First-principles data

Within r²SCAN, Ti3Si3As2Te (Pmmn) is found to have a ΔE_f of -0.65 eV atom⁻¹.